Computed values

Formula & Symmetry & Case & Functional & Result \\
\hline
H8NC3Cl & P21/c, no. 14 & +1.2% uniaxial strain along [010] & r2SCAN & longest H–X distance (X = first-shell neighbor) 1.096 Å \\
C6H12AgN2O8 & P-1, no. 2 & at 4 GPa & r2SCAN+D3(BJ) & longest H–X distance (X = first-shell neighbor) 1.089 Å; ΔV/V0 -13.38 % \\
C4H12I4N2 & P-1, no. 2 & at 9 GPa & HSE06+D3 & longest H–X distance (X = first-shell neighbor) 1.089 Å; ΔV/V0 -28.53 % \\
C8H6I4 & P-1 & at 3 GPa & r2SCAN+D3(BJ) & longest H–X distance (X = first-shell neighbor) 1.084 Å; ΔV/V0 -14.82 % \\
C4H4As8 & P21/c & at 8 GPa & r2SCAN & longest H–X distance (X = first-shell neighbor) 1.085 Å; ΔV/V0 -25.58 % \\
C28H22O2S4 & P21/c & - & r2SCAN+D3(BJ) & longest H–X distance (X = first-shell neighbor) 1.091 Å \\
C12H6N2O2S & P21/c & at 6 GPa & HSE06+D3 & longest H–X distance (X = first-shell neighbor) 1.080 Å; ΔV/V0 -20.51 % \\
C7H8N4S & P21 & at 1 GPa & HSE06+D3 & longest H–X distance (X = first-shell neighbor) 1.091 Å; ΔV/V0 -6.266 % \\
C6H15N3O7 & P21, no. 4 & - & r2SCAN+D3(BJ) & longest H–X distance (X = first-shell neighbor) 1.091 Å \\
C3H3N7O3 & P-1, no. 2 & -0.8% biaxial strain in the (100) plane & HSE06+D3 & longest H–X distance (X = first-shell neighbor) 1.090 Å; out-of-plane strain ε⊥ for the (100) orientation 0.398 % \\
C6H14N2Te10 & P-1, no. 2 & -1.6% uniaxial strain along [100] & rVV10 & longest H–X distance (X = first-shell neighbor) 1.733 Å; average Poisson strain 0.476 % \\
alpha-tetrathiafulvalene (C6H4S4) & P21/c, no. 14 & +1.5% biaxial strain in the (001) plane & r2SCAN+D3(BJ) & longest H–X distance (X = first-shell neighbor) 1.081 Å \\
C7H5NO5 & P-1, no. 2 & +1.5% biaxial strain in the (001) plane & HSE06+D3 & longest H–X distance (X = first-shell neighbor) 1.082 Å \\
C22H10Cl4N2 & P-1, no. 2 & at 1 GPa & r2SCAN+D3(BJ) & longest H–X distance (X = first-shell neighbor) 1.085 Å; ΔV/V0 -6.674 % \\
C2H6Cl5TaTe & Cmc21, no. 36 & at 4 GPa & r2SCAN+D3(BJ) & longest H–X distance (X = first-shell neighbor) 1.085 Å; ΔV/V0 -16.71 % \\
C30H18 & C2/c, no. 15 & at 4 GPa & HSE06+D3 & longest H–X distance (X = first-shell neighbor) 1.082 Å; ΔV/V0 -17.07 % \\
C4H4Cl2 & P-1, no. 2 & - & HSE06+D3 & longest H–X distance (X = first-shell neighbor) 1.085 Å \\
C8H10 & P21/c, no. 14 & at 2 GPa & HSE06+D3 & longest H–X distance (X = first-shell neighbor) 1.092 Å; ΔV/V0 -12.66 % \\
C4H10NO5Re & Pca21, no. 29 & at 1 GPa & r2SCAN+D3(BJ) & longest H–X distance (X = first-shell neighbor) 1.097 Å; ΔV/V0 -5.156 % \\
C10H20MgO12 & P-1, no. 2 & at 1 GPa & r2SCAN+D3(BJ) & longest H–X distance (X = first-shell neighbor) 1.095 Å; ΔV/V0 -4.227 % \\
C26H10F2N4S2 & P-1 & at 1 GPa & HSE06+D3 & longest H–X distance (X = first-shell neighbor) 1.083 Å; ΔV/V0 -6.817 % \\
C7H3ClN2O2 & P-1, no. 2 & +2.25% biaxial strain in the (001) plane & HSE06+D3 & longest H–X distance (X = first-shell neighbor) 1.083 Å; out-of-plane strain ε⊥ for the (001) orientation -1.653 % \\
C6H8N10O10 & P-1 & -0.8% biaxial strain in the (010) plane & HSE06+D3 & longest H–X distance (X = first-shell neighbor) 1.029 Å; out-of-plane strain ε⊥ for the (010) orientation 0.764 % \\
C6H8Al2O4 & P-1, no. 2 & +1% uniaxial strain along [001] & rVV10 & longest H–X distance (X = first-shell neighbor) 1.097 Å; average Poisson strain -0.350 % \\